With ωB97X-D3(BJ), we obtain for the post-reactive complex for ZrF4 + SiH2I2 → ZrF3I + SiH2FI (ligand exchange, gas phase) (multiplicity = 1) a d(Si–F) for the bond formed by the reaction of 1.64 Å and a Si–F Mayer BO (bond made in the reaction) of 0.88.

With ωB97X-D3(BJ), we obtain for the transition state of the gas-phase protolysis SiF4 + CH3SH → SiF3SCH3 + HF (singlet path) a breaking silicon–fluorine bond distance of 1.91 Å, a bond order (Mayer) of the Si–F bond undergoing cleavage of 0.61, a breaking hydrogen–sulfur bond distance of 1.57 Å, a bond order (Mayer) of the H–S bond undergoing cleavage of 0.57, a r(Si–S) for the bond being formed of 2.23 Å and a MBO of the forming Si–S bond of 0.89.

Calculations on the GaHF2 + SiH4 → GaH2F + SiH3F ligand-exchange transition state in the gas phase (singlet reaction channel) with ωB97X-D3(BJ) yield a r(Si–F) for the bond being formed of 1.87 Å and a MBO of the forming Si–F bond of 0.54.

With ωB97X-D3(BJ), we obtain for the vapor-phase ligand metathesis of SiHCl3 with SiF4 giving SiCl3F and SiHF3 a r(Si–F) for the bond formed in the first product of 1.58 Å, a Mayer bond order (MBO) of the newly formed Si–F bond in the first product of 1.18, a charge on Si in the first product from Hirshfeld population analysis of 0.42 e, a d(Si–H) of the new bond in the second product of 1.46 Å, a Mayer bond order (MBO) of the newly formed Si–H bond in the second product of 0.97 and a Hirshfeld charge on Si in the second product of 0.61 e.

With ωB97X-D3(BJ), we obtain for the RuH2(O)F2 + SiH4 → RuH3(O)F + SiH3F ligand-exchange transition state in the gas phase (singlet reaction channel) a r(Si–F) for the bond being formed of 2.09 Å and a MBO of the forming Si–F bond of 0.32.